Calculated properties

| crystal | symmetry | expt. | functional | result |
|---|---|---|---|---|
| RhZnGa4 | I4/mcm | - | r²SCAN | absorption of a small sphere in water (400 to 700 nm) 14 μm²/μm³; absorption of a small sphere in water (700 to 1350 nm) 4.3 μm²/μm³ |
| SrPtP | P-6m2 | - | r²SCAN | elastic constant (C11) 186 GPa; elastic constant (C12) 105 GPa; elastic constant (C13) 47.3 GPa; elastic constant (C33) 118 GPa; elastic constant (C44) 36.2 GPa |
| TlBaPb2Cl8 | Pmmm | - | HSE | sizes of the largest moments within atomic spheres (Tl) 0.33 μB |
| MoSnSb | Fddd | - | r²SCAN | mean Bader basin volume (Mo) 17.0 Å³; mean Bader basin volume (Sn) 22.6 Å³; mean Bader basin volume (Sb) 23.9 Å³ |
| Ba3PdBi | P21/m | - | r²SCAN+rVV10 | electrons per atom (filled shells, Bi 6p) 4.9; band centre from the Fermi level (filled shells, Bi 6p) -1.81 eV |
| La3YTe6 | P21/c | - | HSE | theoretical band gap 1.69 eV |
| SrMgGa2Al2 | P-3m1 | - | r²SCAN | width of hyperbolic range 0.00 eV; mean interband ε2 from 800 to 2500 nm 23 |
| Mg9Si5 | R-3c | - | r²SCAN | states at the Fermi level per eV per atom of its element (Si 3p) 0.044 |
| Na3Rh3SnO8 | R-3m | - | r²SCAN | theoretical least direct gap 1.64 eV; theoretical band gap with spin-orbit coupling 1.65 eV |
| Gd2US5 | Pnma | - | r²SCAN | other spins edge below the valence band top 1.13 eV; other spins edge above the conduction band bottom 0.38 eV |
| Cs5P5Se12 | P-4 | optical gap 2.17 eV (approximate absorption edge) | HSE | theoretical band gap 2.21 eV |
| SnGe3I8 | R-3m | - | r²SCAN+rVV10 | electrons per atom (filled shells, I 5p) 5.1; band centre from the valence band top (filled shells, I 5p) -2.24 eV |
| Nb2W3Mo2 | R-3m | - | r²SCAN | interband ε2 (0.5 eV) 60; interband ε2 (0.75 eV) 37; interband ε2 (1 eV) 37; interband ε2 (1.25 eV) 35; interband ε2 (1.5 eV) 32; interband ε2 (2 eV) 25 |
| AuBe | P213 | - | r²SCAN | bulk modulus 160 GPa |
| Co5Ni4Ir | P1 | - | r²SCAN | elastic constant (C45) -0.5 GPa; elastic constant (C46) 1.8 GPa; elastic constant (C56) 6.2 GPa |
| LaMgNiSi2 | I-4m2 | - | r²SCAN | colour CIELAB (L*) 73; colour CIELAB (a*) 2; colour CIELAB (b*) 0.00; colour CIELAB (C*) 2 |